Calculated properties

gaseous BMe3(PMe3), name: trimethyl(trimethylphosphine)boron | binary-encounter-Bethe (BEB) theory on Hartree-Fock orbitals with an ωB97M-V threshold (remark: not checked against measurements) | electron-impact total ionization cross section (TICS) at 10 eV: 0.190 Å² | electron-impact total ionization cross section (TICS) at 12 eV: 0.932 Å² | electron-impact total ionization cross section (TICS) at 15 eV: 2.86 Å² | electron-impact total ionization cross section (TICS) at 20 eV: 8.13 Å² | electron-impact total ionization cross section (TICS) at 30 eV: 15.9 Å² | electron-impact total ionization cross section (TICS) at 50 eV: 22.1 Å²
non-crystalline In-Zn oxide of metal composition In:Zn = 1:5, Zn atom (bonded to 4 O; 2.49 Å from the defect) at interstitial H (charge -1; as a hydroxyl; nearest metals Zn at 2.4 Å, Zn at 2.5 Å, Zn at 2.7 Å, Zn at 2.8 Å and Zn at 2.8 Å) | HSE06 on r²SCAN geometries (remark: such values missed their lab check; a learned potential made the glass; it may ionize in a larger cell; metals trap two of the electrons, and in HSE06 such forms are almost never as stable as charge +1) | C_Q(⁶⁷Zn): -15.8 MHz
diamond cubic Si in Fd-3m, S on Si's site next to Sb on Si's site, charge 0, spin 1/2, about C3v symmetry, nucleus: Si with 4 Si at 2.35 to 2.37 Å, 3.75 Å from the atom with the most spin, mean of 6 alike | PBEsol on HSE06 geometries (remark: the cell is far too small for this state; the isotropic part lacks core polarization) | ²⁹Si isotropic hf coupling (A_xx + A_yy + A_zz)/3: -13.0 MHz | ²⁹Si anisotropic HFCC A_aniso (A∥ = A_iso + 2A_aniso): -0.59 MHz
non-crystalline Ga-Zn oxide of metal composition Ga:Zn = 1:2, O atom (bonded to 1 Ga and 3 Zn; 3.15 Å from the defect) at interstitial H (charge +1; as a hydroxyl; nearest metals Zn at 2.3 Å, Zn at 2.4 Å, Ga at 2.5 Å, Zn at 2.8 Å and Zn at 3.0 Å) | LAK on r²SCAN geometries (remark: such values missed their lab check; a learned potential made the glass) | oxygen-17 quadrupolar coupling C_Q: 5.01 MHz
the aqueous oxidation of the Si-Si bond of Si(SiH3)F2-SiH3 (a cluster model of silicon) by H2O2, 2 further explicit waters, etchant at 1 mol/L, multistep oxidation | ωB97M-V/SMD//B3LYP-D4 (remark: this method missed its lab check) | ΔG_RC relative to isolated reactants (T = 25 °C): 17.5 kJ mol⁻¹ | ΔG(INT) vs. separated reactants (adduct, 25 °C): 43.1 kJ mol⁻¹ | relative Gibbs energy of TS2 at 25 °C (forming Si–O, breaking Si–Si and O–O, 2 H transfers, separated reactants = 0): 69.5 kJ mol⁻¹ | ΔG_PC relative to isolated reactants (T = 25 °C): -530.6 kJ mol⁻¹
rearranged form of bare monoclinic HfO2(001), then modified (O replaced by S: 11.4 per nm²), recoil ejection of Hf from the surface, kick along the outward normal to the Hf atom, which has 2 Hf-O and 5 Hf-S bonds to the surface and lies 1.36 Å below the highest atom, 1.06 nm² cell at 0 K, one trajectory after a recoil of 21.3 eV, the departing fragment being the kicked atoms with any ligands that hung on them, less any that have broken away | r²SCAN molecular dynamics | restoring force acting on the outgoing fragment, t = 10.59 fs: 4.95 eV/Å | restoring force acting on the outgoing fragment, t = 22.62 fs: 4.58 eV/Å | restoring force acting on the outgoing fragment, t = 35.52 fs: 2.92 eV/Å | restoring force acting on the outgoing fragment, t = 46.81 fs: 2.93 eV/Å | restoring force acting on the outgoing fragment, t = 61.08 fs: 3.43 eV/Å | restoring force acting on the outgoing fragment, t = 73.75 fs: 4.33 eV/Å
amorphous mixed oxide of indium, gallium and zinc in the atomic proportions 1:4:1, Ga atom (neighbours O at 1.86, 1.87, 1.90, 2.00 and 2.00 Å; nearest metal Zn at 3.09 Å; 4.56 Å from the defect) at an O vacancy holding one H (charge 0; as H on metal; the missing O was bonded to 2 Ga; nearest metals Ga at 1.7 Å, Ga at 2.1 Å, Ga at 2.7 Å, Zn at 2.8 Å and Zn at 3.1 Å) | HSE06 on r²SCAN geometries (remark: not checked against measurements; a learned potential made the glass; it may ionize in a larger cell; this method's Ga and In couplings were 30 to 70% too small in two measured radicals; the isotropic part lacks core polarization; this form is never the stable one in HSE06) | isotropic hyperfine coupling a_iso of gallium-69: 37.3 MHz | gallium-69 principal hyperfine value of least magnitude: 35.9 MHz | intermediate-magnitude principal value of the ⁶⁹Ga hyperfine tensor: 36.3 MHz | gallium-69 principal hyperfine parameter A of largest magnitude: 39.6 MHz
Mg on Ta's site in amorphous Ta75Si25, mean over sites | RPBE on r²SCAN geometries (remark: not checked against measurements; a learned potential made the glass; sites were chosen for an easy hop of the host's atom) | binding energy of the solute–V_Ta pair at neighbouring sites (positive = bound): 0.36 eV